DFT results

HSE06 on r2SCAN geometries run on amorphous In-Ga-Zn-O (In:Ga:Zn = 2:1:3), hydroxyl's H at interstitial H (charge +1) (remark: such values missed their lab check, which had only other elements; a learned potential made the glass; some sites include a lasting rearrangement of the glass) finished: ²H quadrupole coupling e²qQ/h (C_Q), average magnitude over 8 sites = 0.216 MHz, ²H C_Q magnitude (min. of 8 sites) = 0.146 MHz, largest ²H NMR quadrupolar coupling magnitude C_Q in a set of 8 sites = 0.284 MHz, variability (1 SD) in the magnitude of the ²H QCC (C_Q) across 8 sites = 0.052 MHz
HSE06 (partly with r2SCAN force constants) + T-matrix and Boltzmann transport run on MgO (Fm-3m), Ca on Mg's site, neutral, 1e20 defects/cm³, 300 K, relaxation-time approximation (remark: the same calculation in r2SCAN missed its lab check) finished: frequency at which the cumulative κL reaches 50% of its total = 5.9 THz, phonon mean free path (MFP) at which cumulative κ reaches 50% of the total = 39 nm
PBE0-D3(BJ)//ωB97X-D3(BJ) run on dissociative electron attachment to gas-phase PtOCl2 yielding PtOCl⁻ + Cl (remark: not checked against measurements; a ground state's spin is unsure) finished: thermochemical reaction threshold ΔE(0 K) = -1.26 eV
rev-vdW-DF2 run on the reaction RhH(PF3)2* → RhH(PF3)* + PF3* on Rh(111) (remark: this method missed its lab check; a bond is so stretched that an adsorbate may be little more than its pieces; a ligand is bound by another atom than usual) finished: activation energy from the adsorbed reactant = 0.10 eV